Simulation summary

| Formula | Symmetry | Case | Method | Remark | Result | experiment |
|---|---|---|---|---|---|---|
| monoclinic Cs<sub>3</sub>CuO<sub>3</sub> | #14 | - | r²SCAN+U | - | average volume per atom 22.6 Å3/atom | - |
| orthorhombic Mn<sub>6</sub>Co<sub>5</sub>Ge | #65 | - | DFT-r2SCAN | - | density ρ 7.96 g/cm^3; energy relative to competing phases 43 meV per atom; cohesive energy per atom 4.10 eV/atom; electronic density of states at the Fermi level N(E<sub>F</sub>) 0.56 per eV per atom | - |
| hexagonal Hf<sub>3</sub>Cu<sub>4</sub>Si<sub>2</sub> | #189 | - | DFT-r2SCAN | - | magnetic moment per atom 0.00 μB per atom | - |
| TaW2Si6 | C222 | (131) surface | DFT-r2SCAN | - | surface formation energy 2.03 J/m^2 | - |
| CuMoO4-III | P-1 | - | r²SCAN+U | - | density ρ 5.54 g/cm^3; energy relative to competing phases -12 meV per atom | - |
| monoclinic Cd<sub>2</sub>NiO<sub>4</sub> | #12 | (110) face, NSP calculation | r²SCAN+U | - | surface formation energy 1.17 J/m^2 | - |
| Hf(TeO3)2 | P21 | - | r²SCAN+rVV10 | - | shear modulus 31 GPa; E-modulus 73 GPa | - |
| orthorhombic InSBr | #61 | - | DFT-HSE06 | - | theoretical E<sub>g</sub>^dir 3.24 eV; density ρ 3.51 g/cm^3; energy relative to competing phases 21 meV per atom | - |
| orthorhombic Sc<sub>3</sub>Rh<sub>4</sub>Sb<sub>3</sub> | #44 | - | DFT-HSE06 | - | theoretical band-gap energy 0.00 eV | - |
| orthorhombic ordered TiGe<sub>0.5</sub>Si<sub>1.5</sub> | #20 | (101) face | DFT-r2SCAN | - | surface formation energy 1.75 J/m^2 | - |
| hexagonal La<sub>2</sub>O<sub>2</sub>S | #164 | - | r²SCAN+rVV10 | - | shear modulus 54 GPa; E-modulus 139 GPa | - |
| monoclinic ScGaO<sub>3</sub> | #12 | temperature: 300, grain: 20 | DFT-r2SCAN | - | max. principal κ<sub>L</sub> (300 K, BTE, r2SCAN) 32.15 W/m-K; directionally averaged lattice thermal conductivity κ<sub>l</sub> at 300 K for a monoisotopic composition (Peierls–Boltzmann equation, r2SCAN) 22.21 W/m-K; τ<sub>4ph</sub>⁻¹/τ<sub>tot</sub>⁻¹ for heat-carrying modes (r2SCAN-BTE, T = 300 K) 4.0 %; r2SCAN BTE mean free path Λ<sub>50</sub> at 50% thermal conductivity accumulation at 300 K 61.3 nm; lattice thermal conductivity along the a axis at 300 K from the Boltzmann transport equation with r2SCAN 15.38 W/m-K; BTE-calculated b-direction phonon thermal conductivity κ<sub>ph</sub> at 300 K in r2SCAN 32.15 W/m-K | - |
| tetragonal NbSe<sub>4</sub> | #124 | - | DFT-r2SCAN | - | shear modulus 40 GPa; E-modulus 97 GPa | - |
| orthorhombic CsAcSiO<sub>4</sub> | #19 | - | DFT-r2SCAN | - | shear modulus 30 GPa; E-modulus 77 GPa | - |
| rhombohedral (NH<sub>4</sub>)<sub>2</sub>Pb<sub>2</sub>BiTe<sub>3</sub>F<sub>3</sub> | #160 | - | optB86b-vdW | - | magnetic moment per atom 0.00 μB per atom | - |
| monoclinic MgCdSi<sub>2</sub>P<sub>4</sub> | #7 | - | HSEsol | - | high-frequency dielectric constant ε<sub>∞</sub> 8.27; lowest optical phonon frequency at Γ 62 cm^-1; highest Γ-point phonon frequency including LO–TO splitting 542 cm^-1 | - |
| orthorhombic InGa<sub>4</sub>AlN<sub>6</sub> | #25 | temperature: 300, bands: hse06, carriers: holes, doping: 19 | r²SCAN's bands fitted to HSE06's (with spin-orbit coupling) | - | bandgap of the input band structure (HSE06 with SOC) 2.43 eV | - |
| Rh2Si | Pnma | - | DFT-r2SCAN | - | magnetic moment per atom 0.00 μB per atom | - |
| tetragonal HfTaCo<sub>2</sub>SnBi | #115 | - | DFT-r2SCAN | - | theoretical band-gap energy 1.00 eV | - |
| orthorhombic Sr<sub>2</sub>WO<sub>5</sub> | #62 | - | r²SCANh | without LO-TO splitting | highest phonon wavenumber at q = 0 (without LO–TO splitting) 889 cm^-1 | - |
| tetragonal LaLu<sub>3</sub>Pd<sub>2</sub> | #123 | (103) face | DFT-r2SCAN | - | surface formation energy 1.04 J/m^2 | - |
| orthorhombic LaO(O<sub>3</sub>) | #31 | - | r²SCAN+rVV10 | the magnetic order is undecided | site magnetic moment (max.) 0.31 μ_B; saturation magnetization 0.17 T; energy of the lowest non-ferromagnetic order relative to the ferromagnetic state 0.0 meV per magnetic atom | - |
| hexagonal Co<sub>5</sub>Ge<sub>3</sub> | #189 | - | DFT-r2SCAN | - | site magnetic moment (max.) 1.73 μ_B; saturation magnetization 0.31 T; magnitude of the spin polarisation of the Fermi-level density of states 47 %; energy of the lowest non-ferromagnetic order relative to the ferromagnetic state -18.2 meV per magnetic atom | - |
| hexagonal CaO<sub>2</sub> | #187 | - | DFT-r2SCAN | - | density ρ 2.88 g/cm^3; energy relative to competing phases 212 meV per atom; cohesive energy per atom 4.54 eV/atom | CaO2 (I4/mmm): density 3.23 g/cm³ |